DFT results

Formula; Symmetry; Method; Average Ni Bader charge [e]; Average Pd Bader charge [e]; Average Nb Bader charge [e]; Average Te Bader charge [e]
NiPdNbTe3; P21/m; r²SCAN+rVV10; -0.23; -0.31; 1.31; -0.26